DFT results

GeC (P3m1), -1.5% biaxial strain in the (0001) plane / DFT (PBEsol) / static dielectric constant: 11
Ba3BPO3 (P63/mmc) / DFT (PBEsol) / static dielectric constant: 16
Al2GaScN4 (#6), (010) biaxial strain, ε = +3% / DFT (r2SCAN) / static dielectric constant: 11
CsCl-type cesium iodide (#221) / DFT (PBE) / static dielectric constant: 9; vs measured: static permittivity 6.56 (CsCl structure, 300 K)
ordered Hf0.25Zr0.75O2 (#21) / DFT (r2SCAN) / static dielectric constant: 15
ZnSe (zinc selenide) (#186), fixed ZnS cell / DFT (PBEsol) / static dielectric constant: 9; vs measured: unstrained ZnSe (F-43m): static permittivity 9.2 (300 K)
ZnMg2O3 (#164), (0001) biaxial strain, ε = -0.8% / DFT (PBEsol) / static dielectric constant: 13
Al2Ga2P3As (#38), uniaxial strain ε = -1.2% along [010] / DFT (PBE) / static dielectric constant: 12
MoWSe2Te2 (#156), (0001) biaxial strain, ε = +2.25% / PBE+D3(BJ) (remark: doubtful) / static dielectric constant: 17
Sr2OS (#166) / DFT (PBE) / static dielectric constant: 19
alpha-CsCl (Pm-3m) / DFT (PBEsol) / static dielectric constant: 8; vs measured: static permittivity 7.2 (infrared reflectivity oscillator fit)
V2NbTaO10 (#6), (100) biaxial strain, ε = -1.2% / DFT (r2SCAN) / static dielectric constant: 25
KH (potassium hydride) (#225) / DFT (PBEsol) / static dielectric constant: 8
zinc-blende magnesium selenide / DFT-LDA / static dielectric constant: 7
ordered Cd0.5Zn0.5Te (#115), +1.6% strain along [001], no Poisson relaxation / DFT (PBE) (remark: doubtful) / static dielectric constant: 14
Ba2CsAsBr2 (#187), (0001) biaxial strain, ε = +1.5% / DFT (r2SCAN) / static dielectric constant: 11
MgCdTe2 (I-42d), +3% uniaxial strain along [001], other dimensions held / DFT (PBEsol) / static dielectric constant: 10
ordered Sc0.75In0.25N (#12) / DFT (PBE) / static dielectric constant: 50
AgLaO2 (#166), external pressure of 10 GPa / DFT (PBEsol) / static dielectric constant: 10
Li2BaTa2O7 (I4/mmm) / DFT (PBEsol) / static dielectric constant: 49
CdSrO2 (#166) / DFT-LDA / static dielectric constant: 17
SnTiS4 (#156) / PBE+D3(BJ) (remark: doubtful) / static dielectric constant: 107
NaKH2S2 (#6), ε_biax = -1.5% in the (001) plane, all other strains zero / DFT (PBE) / static dielectric constant: 12
dolomite-type BaB2TiO6, uniaxial strain ε = +2% along [0001] / DFT (PBEsol) / static dielectric constant: 18; vs measured: unstrained BaB2TiO6 (R-3): static permittivity 11.5 (ceramic, microwave frequency)
2H-silver aluminate, (0001) biaxial strain, ε = +1% / DFT (PBEsol) / static dielectric constant: 11
zinc-blende CdS (F-43m), -1.5% uniaxial strain along [001] / DFT (PBEsol) (remark: doubtful) / static dielectric constant: 10; vs measured: unstrained CdS (wurtzite, zincblende): static permittivity 8.9 (300 K)
wurtzite magnesium oxide (#186), uniaxial strain ε = +0.8% along [11-20] / DFT (PBEsol) / static dielectric constant: 6; vs measured: unstrained MgO (NaCl type, Fm-3m): static permittivity 10 (at 1 MHz)
NbPb2ScO6 (#38) / DFT (PBEsol) / static dielectric constant: 48
MoAl2O6 (#162) / DFT (PBEsol) / static dielectric constant: 30
Ti2PbBaO6 (#99) / DFT (PBE) / static dielectric constant: 41
WMoS2Se2 (P-6m2) / PBE+D3(BJ) (remark: doubtful) / static dielectric constant: 13
4H-SiC (P63mc), -1% biaxial strain in the (0001) plane / DFT (PBEsol) / static dielectric constant: 11; vs measured: unstrained SiC (4H, P63mc): static permittivity 9.7 (300 K)